First-principles data

WMo3Se8 (P-6m2), -2% biaxial strain in the (0001) plane / GFN1-xTB (tight binding) (remark: doubtful: it relaxed to a cell whose proportions differ from the given one's by over 8%) / cell volume per atom 19 A^3/atom